At the r²SCAN level, HfFe4Cu (space group F-43m) shows an elastic stiffness constant C44 of 98.58 GPa, a largest local spin magnetic moment μ_spin of 2.550 Bohr magnetons, a polycrystalline Poisson's ratio ν (Hill average) of 0.278, a polycrystalline longitudinal sound velocity of 5.199 km s⁻¹, an isotropic aggregate VS of 2.885 km s⁻¹ and a Debye temperature derived from elastic moduli of 403.1 K.